Computed values

(1 1 0)-oriented rock salt CaO surface, 13.7 Å slab | PBE | IP: 3.7 eV
(1 0 0)-oriented ordered Ba₁.₅Sr₀.₅Bi surface in Immm, 10.6 Å slab | PBEsol | CBM depth below vacuum: 1.2 eV
(112̄0)-oriented WSiC₂ surface in P3m1, 6.2 Å slab | PBEsol | specific surface energy: 2.2 J/m²
antifluorite Mg2Ge in Fm-3m, (111) surface, 11.0 Å film | rSCAN (remark: doubtful: it includes the strain energy of another functional's geometry) | specific surface energy: 0.6 J/m²